Crystal, Space group, System, Functional, Result
zinc-blende InP, -, "phosphorus vacancy defect neighboring a carbon-on-phosphorus substitution, charge 0, atom: P with 4 In at 2.53 to 2.59 Å, 4.2 Å from the defect", DFT-r2SCAN, ground-state Bader charge of P -0.82 e; Δq_Bader(P) relative to the pristine bulk 0.00 e
4H-SiC, P63mc, "Cl on C's site next to P on Si's site, 4H polytype, charge 0, on the C site with 4 Si at 1.88 to 1.90 Å and the Si site with 4 C at 1.89 to 1.90 Å, atom: P with 3 C at 1.81 Å and 3 Si at 2.47 Å, part of the defect", DFT-r2SCAN, ground-state Bader charge of P 1.32 e